First-principles data

According to r²SCAN, the (010) surface of Cs2SnSe3 in C2/m has a γ_surf of 0.13 J m-2.